Calculated properties

r²SCAN+rVV10 shifted to the HSE06 gap predicts that triclinic C₈HCsN₄O₂ in #2 has a refractive index at 589 nm (at 44° from b) of 1.53, a refractive index at 589 nm (at 38° from c) of 2.03 and a refractive index at 589 nm (at 49° from b) of 2.73.

r²SCAN+rVV10 shifted to the HSE06 gap gives triclinic C₁₁H₈ClN₃O in #2 a refractive index at 589 nm (at 20° from b) of 1.55, a refractive index at 589 nm (nearly perpendicular to the bc plane) of 1.97 and a refractive index at 589 nm (at 29° from c) of 2.27.

r²SCAN+rVV10 shifted to the HSE06 gap gives monoclinic BiLa₂K₃S₆ in #12 a refractive index at 589 nm (perpendicular to the ab plane) of 2.32, a refractive index at 589 nm (along a) of 2.52 and a refractive index at 589 nm (along b) of 2.52.

r²SCAN shifted to the HSE06 gap gives tetragonal GdPS₄ in #142 a refractive index at 589 nm (across c) of 2.43 and a refractive index at 589 nm (along c) of 2.49.

r²SCAN shifted to the HSE06 gap predicts that triclinic Ru₂MnCsO₈ in #2 has a refractive index at 589 nm (at 39° from c) of 2.70, a refractive index at 589 nm (at 29° from b) of 3.70 and a refractive index at 589 nm (at 48° from a) of 5.15.

r²SCAN shifted to the HSE06 gap gives Pb7TeO13 in R3m a refractive index at 589 nm (across c) of 2.46 and a refractive index at 589 nm (along c) of 2.43.

r²SCAN shifted to the HSE06 gap predicts that CsBrO4 in I41/amd has a refractive index at 589 nm (across c) of 1.65 and a refractive index at 589 nm (along c) of 1.64.

r²SCAN+rVV10 shifted to the HSE06 gap predicts that RbAgTe in Pmma has a refractive index at 589 nm (along a) of 2.89, a refractive index at 589 nm (along b) of 2.11 and a refractive index at 589 nm (along c) of 2.79.

r²SCAN+rVV10 shifted to the HSE06 gap gives monoclinic FrCl₄F in #12 a refractive index at 589 nm (along b) of 1.49, a refractive index at 589 nm (at 37° from c) of 1.50 and a refractive index at 589 nm (at 43° from a) of 2.30.

r²SCAN+rVV10 shifted to the HSE06 gap gives K2Pb2Se2S in C2/m a refractive index at 589 nm (at 26° from c) of 2.56, a refractive index at 589 nm (along b) of 2.89 and a refractive index at 589 nm (at 50° from a) of 3.76.

r²SCAN shifted to the HSE06 gap predicts that monoclinic PuSc₂Ag₂S₆ in #12 has a refractive index at 589 nm (nearly perpendicular to the ab plane) of 2.87, a refractive index at 589 nm (at 44° from a) of 3.15 and a refractive index at 589 nm (at 44° from b) of 3.18.

r²SCAN shifted to the HSE06 gap gives orthorhombic ScSrRbF₆ in #74 a refractive index at 589 nm (along a) of 1.42, a refractive index at 589 nm (along b) of 1.45 and a refractive index at 589 nm (along c) of 1.45.